DFT results

| formula | symmetry | method | binding energy of the lowest singlet exciton by the Bethe-Salpeter equation [eV] | height of the first bright exciton above the lowest singlet [meV] | separation of the lowest singlet from the first that isn't dark [meV] | total oscillator strength of the first bright exciton [per nm³] | best-polarised oscillator strength of the first bright exciton [per nm³] | height of the lowest singlet exciton above the lowest triplet [meV] |
|---|---|---|---|---|---|---|---|---|
| KNaCl2 | R-3m | the Bethe-Salpeter equation (on r2SCAN's bands) | 1.068 | 0.000 | 0.000 | 3.73 | 11.2 | 147.3 |